Simulation summary

| crystal | method | remark | result |
|---|---|---|---|
| TeO₂(100) [P4₁2₁2] on Cu(111) [Fm3̄m] | r2SCAN+rVV10 | this method missed its lab check | out-of-plane electronic dielectric constant of the film 5.03 |
| Ni₃Se₂(101̄1) [R32] on PbSe(100) [Fm3̄m] | r2SCAN+rVV10 | this method failed a lab check: work of separation | work of separation (WoS) 0.87 J m⁻² |
| HfSiO₄(101) [I4₁/amd] on C(100) [Fd3̄m] | r2SCAN+rVV10 | - | shortest distance across the interface 1.43 Å |
| InGaAs₂(001) [P4̄m2] [zincblende (100)]/InAs(100) [F4̄3m] heterojunction, lattice match 4 | hybrid DFT (HSE06) | not checked against measurements | VBM of InGaAs₂ relative to InAs 0.06 eV; CBM of InGaAs₂ relative to InAs 0.36 eV |
| WSe2 on SnS | r2SCAN+rVV10 with HSE06 band edges | - | CBM of WSe₂ relative to SnS -0.529 eV |
| film of crystalline Cu₃Pt on a-HfO₂, interfacial oxygen 2 nm⁻² | DFT (r2SCAN) | a learned potential made the glass; this method failed its lab check | gate electrode EWF 5.283 eV |
| In0.9375Ga0.0625P/In0.5625Ga0.4375As on In0.9375Ga0.0625P(001) | HSE06 + spin-orbit coupling | - | CBM of In₀.₅₆₂₅Ga₀.₄₃₇₅As relative to In₀.₉₃₇₅Ga₀.₀₆₂₅P -0.323 eV; VBM of In₀.₉₃₇₅Ga₀.₀₆₂₅P relative to In₀.₅₆₂₅Ga₀.₄₃₇₅As -0.477 eV; calculated bandgap of In₀.₉₃₇₅Ga₀.₀₆₂₅P 1.412 eV; calculated bandgap of In₀.₅₆₂₅Ga₀.₄₃₇₅As 0.612 eV |
| SnO monolayer/ZrSiTe interface | r2SCAN+rVV10 with HSE06 band edges | this method failed a lab check: a barrier's change between two contacts, against spectra | n-SBH 2.054 eV; p-SBH 1.935 eV |
| Fm-3m SrS(100) on I-42d CdSnP2(100) | r2SCAN+rVV10 with HSE06 band edges | - | VBM of SrS relative to CdSnP₂ 0.26 eV; CBM of SrS relative to CdSnP₂ 2.48 eV |
| Cs(110) [Im3̄m]/CuAlSe₂(101) [I4̄2d] interface | r2SCAN+rVV10 with HSE06 band edges | this method failed a lab check: a barrier's change between two metals on one substrate | n-SBH 0.52 eV; p-SBH 1.79 eV |
| film of crystalline Ta₃AlC₄ on a-ZrO₂ | r2SCAN with HSE06 band edges | a learned potential made the glass; doubtful | p-SBH 4.098 eV |
| a-AlInO₃ in contact with GaN | DFT (r2SCAN) | a learned potential made the glass | dielectric layer mass density 4.915 g/cm3; electronic contribution to the insulator's dielectric constant 3.433 |